DFT results

Compound  Space group  System  Theory  Remark  Result
gas-phase dissociation Al(tBu)3⁺ → Al(tBu)2⁺ + tBu  -  -  ωB97M-V//ωB97X-D3(BJ)  not checked against measurements  E_diss at 0 K 1.20 eV
HfZrO4  P-1, no. 2  Al interstitial, chemically ordered alloy, elemental reservoirs (Δμ_i = 0 for all species)  rev-vdW-DF2 with HSE06 band edges  a lower state may be missing; not checked against measurements  defect formation enthalpy with the Fermi energy at midgap -0.80 eV; favored charge state for the Fermi level at the gap center 3 e
the gas-phase reaction SiMe2Cl2 + H2O → SiMeCl2(OH) + CH4  -  -  r2SCAN-D4//PBE0-D3(BJ)  not checked against measurements; the barrier from the reactants' complex may be much higher  H_TS − ΣH(separated reactants) at 298 K, one step 169.6 kJ/mol
reaction 1/2 RuSi(s) + SiH3N(CH3)2(g) → 1/4 Ru2Si3(s) + 1/4 Si3N4(s) + 1/2 H2(g) + 2 CH4(g)  -  -  RPBE//rev-vdW-DF2  not checked against measurements  electronic energy of reaction -3.00 eV; Gibbs free energy of reaction at 200 °C and 1 bar partial pressure of each gas -3.67 eV; Gibbs free energy of reaction at 300 °C and 1 bar partial pressure of each gas -3.81 eV; Gibbs free energy of reaction at 400 °C and 1 bar partial pressure of each gas -3.94 eV
dehydrated amorphous SiO2 with strained, exposed Si sites and 1.4 free OH/nm²  -  F atom (bonded to Si of the surface; level with the adsorbate-free surface's top heavy atom) of reacted F2 (split into 2 × F (on Si)), coverage 0.69 × 10¹⁴ cm⁻²  HSE06 ΔSCF on r2SCAN+rVV10 geometries  not checked against measurements; one small patch, and a learned potential made the glass; the surface is metastable, as it has a lower form; other products may be lower  F 1s core-electron binding energy shift (ΔCEBE) relative to F bound to F in an isolated F2 molecule -4.47 eV
a-HfO2 surface at a coverage of 6.7 OH/nm²  -  band of the bend of OH bonded to two Hf (the 2nd highest in wavenumber of 5 such; 2 modes per cell), 1.2 nm² per periodic cell  rev-vdW-DF2  not checked against measurements; one small patch, and a learned potential made the glass  per-cell infrared absorption intensity for light polarized normal to the surface 13 km/mol
3-atom Ir cluster on the Mo(110) surface  -  minimum-energy piled-up or vertical arrangement  r2SCAN+rVV10  -  shortest intracluster Ir–Ir distance 2.38 Å; shortest adsorbate–Mo(surface) distance 2.43 Å; Bader charge transfer from the cluster to the support (positive when the cluster loses electrons) -1.68 e; cluster-projected net spin moment, Hirshfeld scheme 0.9 μB; E_adh (vs. isolated cluster at its as-adsorbed geometry, positive if bound) 12.00 eV
amorphous oxide with a metal composition of In:Ga:Zn = 5:1:6  -  In atom (bonded to 6 O; 3.91 Å from the defect) at an O vacancy holding one H (charge +1; as H on metal; the missing O was bonded to 1 In and 3 Zn; nearest metals Zn at 1.8 Å, In at 2.1 Å, Zn at 2.4 Å, Zn at 2.4 Å and In at 3.6 Å)  HSE06 on r2SCAN geometries  such values missed their lab check, which had only other elements; a learned potential made the glass  quadrupole coupling constant C_Q of ¹¹⁵In 176 MHz
diffusion of the Ni self-interstitial along the Σ3 (111)[1-10] symmetric tilt grain boundary in fluorite NiSi2  -  -  RPBE  not checked against measurements  diffusion barrier along [1-10] 0.60 eV; diffusion barrier along [11-2] 0.60 eV
gas-phase reaction Al(C2H5)2(EtCp) → AlH(C2H5)(EtCp) + C2H4  -  -  ωB97M(2)//PBE0-D3(BJ)  the same calculation in ωB97M-V missed its lab check  enthalpy of reaction at 298 K 115.1 kJ/mol
LaPdCd  P-62m, no. 189  r2SCAN-optimized geometry  LAK + Boltzmann transport with a constant mean free path  the same calculation in r2SCAN missed its lab check  n_H(295 K) from the magnitude of the mean Hall coefficient 4.62 ×10²² cm⁻³; ratio of Hall mobility to mean free path (in nm) at 295 K 0.732 cm²/(V s)
reaction CH* → C* + H* on Si-terminated Mo3Si(110)  -  -  optB88-vdW//rev-vdW-DF2  the same calculation in rev-vdW-DF2 missed its lab check  forward activation barrier from the adsorbed reactant 1.34 eV
amorphous Si3N4 surface terminated with 4.3 NH2 and 4.3 NH per nm²  -  etch step (*N)2SiF2 + HCl(g) → (*N)SiClF2 + *NH (HCl breaking the Si-N back bond; once the site has reacted with 1 HF), Si site with initial bond lengths Si-F 1.59, 1.61 Å and Si-N 1.73, 1.75 Å, breaking the 1.73 Å bond, 1.16 nm² cell  rev-vdW-DF2//r2SCAN+rVV10  not checked against measurements; one patch of a glass that a learned potential made; one site of one small amorphous model; other bonds change too; the surface is metastable, as it has a lower form  reaction energy at the most favourable site found (product relative to separated reactants) -0.79 eV
atomic Cl adsorbed on bare bixbyite Y2O3(111)  -  coverage of 0.52 × 10¹⁴ cm⁻²  rev-vdW-DF2//r2SCAN+rVV10  not checked against measurements; the gap nearly closes, so it's sensitive to the cell and method  electronic adsorption energy ΔE_ads, exothermic negative -2.68 eV; energy of adsorption from half an isolated Cl2 molecule -1.27 eV
single rhodium adatom on a bare RuAl(110) surface  -  no chemical reaction with the support  r2SCAN+rVV10  this method missed its lab check; the program warned about an electronic state; the slab's magnetism may be an artefact  energy released on adsorbing a free atom from vacuum (positive if exothermic) 4.82 eV
amorphous Al2O3 with 7.2×10¹⁴ OH/cm²  -  reaction [C3H7O]* + Mo(CO)6 → [C3H7O]Mo(CO)5* + CO at a full inhibitor layer of isopropanol (bound by iPrOH + OH* → C3H7O* + H2O; 3.6 per nm²), less one molecule per cell,, surface cell area 1.11 nm², p = 10 Pa  transition-state theory on rev-vdW-DF2//r2SCAN+rVV10  not checked against measurements; one patch of a glass that a learned potential made; the slab has a lower form; with estimated vibrations  log10 of the net turnover frequency in s⁻¹ at 150 °C, neglecting competing reactions -11.7; log10 of the net turnover frequency in s⁻¹ at 250 °C, neglecting competing reactions -9.5; log10 of the net turnover frequency in s⁻¹ at 350 °C, neglecting competing reactions -8.0
α-Sb2Te3  -  C interstitial  HSE06 + a hydrogenic model with r2SCAN's band mass  an unsure finite-size correction; a lower state may be missing; spin-orbit coupling matters here, and is left out; this method missed its lab check  (−1/0) level relative to the valence band maximum 0.00 eV; (−1/0) level's depth below the conduction band minimum 0.43 eV; (−2/−1) level relative to the valence band maximum 0.00 eV; (−2/−1) level's depth below the conduction band minimum 0.43 eV
In-site-doped InGaZnO4 (R3m, Hf/(Hf + In) = 6.25 at.%, N_Hf = 7.7×10²⁰ cm⁻³)  -  crystal with Ga and Zn in separate layers, periodic array of neutral dopants, at the undoped r2SCAN lattice, a competing form, site symmetry 3m  r²SCAN  not checked against measurements  energy above the ground-state defect configuration with 3m site symmetry 0.00 eV; average distance from Hf to its nearest neighbors 2.103 Å; shortest distance from Hf to an atom in its first coordination shell 2.098 Å; longest Hf nearest-neighbor bond length 2.107 Å; Hf off-center displacement 0.04 Å
gas-phase dissociation Sn(OMe)⁺ → Sn + OCH3⁺ (rearranged)  -  -  ωB97M-V//ωB97X-D3(BJ)  not checked against measurements; an atom's spin-orbit lowering may be too small  E_diss at 0 K 3.85 eV
Cu at a (11-23)[1-100] STGB in hcp Ru  -  solute coverage of 1.21 nm⁻²  PBEsol  the same calculation in r2SCAN missed its lab check  minimum segregation energy over all sites, relative to the most stable bulk Ru site (negative if bound) -0.67 eV
splitting of a free SnH2Br molecule into neutral SnH2 and Br fragments  -  -  PBE0-D3(BJ)//ωB97X-D3(BJ)  not checked against measurements  BDE at 0 K 2.43 eV
4H-SiC  -  F interstitial, 4H polytype, charge +1, Cs symmetry, atom: the defect's F, with 1 C and 1 Si as neighbours  r²SCAN  -  Einstein frequency along the stiffest axis (all other atoms fixed) 752 1/cm; Einstein wavenumber along the intermediate principal axis (all other atoms fixed) 303 1/cm; single-atom vibrational frequency in the softest direction with all other atoms frozen 159 1/cm
a-SiO2 with OH:Si = 1:6 (Si36O75H6 cell)  -  reaction Si-OH + HF → Si-F + H2O of one molecule with one Si-OH bond, for cleavage of one typical Si–O bond of length 1.61 Å, Si center bound to 4 O, departing O bound to 1 H and 1 Si, Si–O–H angle 119°  rev-vdW-DF2 on r2SCAN+rVV10 geometries  the same calculation in r2SCAN+rVV10 missed its lab check on reaction energies; the glass is a bond-switching model  net reaction energy (zero at infinitely separated molecule and glass, byproduct evolved as free gas, exothermic negative) -0.24 eV
AlN(10-10) (clean surface)  -  C atom (bonded to H, O and 2 C) of intact adsorbed iPrOH, coverage 1.08 × 10¹⁴ cm⁻²  r2SCAN+rVV10  at best metastable, as a reacted form is lower  C–H bond length 1.09 Å; C–O bond length 1.48 Å; d(C–C) 1.51 Å; vertical distance above the highest heavy atom of the adsorbate-free surface 2.8 Å